DFT results

Formula	Symmetry	Case	Theory	Result
cubic BaO4Y2	Fd-3m, No. 227	-	WC	energy of formation -3.49 eV/atom
cubic ordered Al0.75In0.25Se	Pm-3m, No. 221	+0.8% axial strain in the [110] direction	DFT-PBEsol	energy relative to the unstrained cell 0.196 meV/atom; uniaxial stress, positive in tension 0.335 GPa